Computed values

PET-OMat-S (machine-learned potential) run on Mn₃Au₄ (I4/mmm), Ti_Mn (14-fold site), 1 of 15 replaced (remark: not the ground state) finished: substitution energy E_sub = -1.0 eV
HSE06 hybrid DFT run on ScInAl₂N₄ (Pmm2), Pb_Al (site 1 of 2), 1 of 8 replaced (remark: doubtful: it includes the strain energy of another functional's geometry) finished: substitution energy E_sub = 7.5 eV